Simulation summary

otherwise clean (10-10)-oriented AlN surface, reaction Ga(CH3)2* → GaCH3* + CH3* (decomposition of an adsorbed fragment; the group's CH3 moves to a surface Al atom that is three or more bonds from its site, and its Ga atom bonds to a surface N atom that is two bonds from its site) at two bonded surface atoms (Al-H and N-Ga(CH3)2), surface supercell of 1.23 nm²
functional: r2SCAN+rVV10
R(C-Al) in the transition-state geometry, new bond: 2.05 Å
R(Ga-N) in the transition-state geometry, new bond: 2.75 Å
TS bond length of the Ga–C bond that is cleaved: 2.55 Å
lower bound on the imaginary vibrational wavenumber of the transition state: 102 cm-1